At the PET-OMAD-S (machine-learned potential) level, Al substituting for Hg (site 1 of 3) in Hg5Zn2Te7 in F222 (1 in 10) shows a substitution energy E$_{sub}$ of -0.41 eV.